* BaLaRu2Ge2 [P4mm]: DFT (r2SCAN) reflectance dip wavelength 440 nm, R at the reflectance dip 38 %
* HfAu4Ga [Cmmm]: DFT (r2SCAN) reflectance dip wavelength 660 nm, R at the reflectance dip 49 %
* MgPd3Al3 [R-3m]: DFT (r2SCAN) reflectance dip wavelength 470 nm, R at the reflectance dip 35 %
* Ca2SnBi2 [P6_3/mmc]: r2SCAN+rVV10 reflectance dip wavelength 440 nm, R at the reflectance dip 45 %
* NiZr2Se4 [Cm]: DFT (r2SCAN) reflectance dip wavelength 480 nm, R at the reflectance dip 34 %
* LaScPd2Si2 [P-3m1]: DFT (r2SCAN) reflectance dip wavelength 600 nm, R at the reflectance dip 40 %
* Sc3Zr3TaN8 [R-3m]: DFT (r2SCAN) reflectance dip wavelength 670 nm, R at the reflectance dip 4 %
* LuNi2Si2 [I4/mmm]: DFT (r2SCAN) reflectance dip wavelength 470 nm, R at the reflectance dip 36 %
* PdAuGa2 [C2/m]: DFT (r2SCAN) reflectance dip wavelength 480 nm, R at the reflectance dip 49 %
* LaNiZn2 [R3m]: DFT (r2SCAN) reflectance dip wavelength 550 nm, R at the reflectance dip 51 %
* PrGa2Al2 [I4/mmm]: DFT (r2SCAN) reflectance dip wavelength 390 nm, R at the reflectance dip 57 %
* Nb2Si [P-62m]: DFT (r2SCAN) reflectance dip wavelength 420 nm, R at the reflectance dip 47 %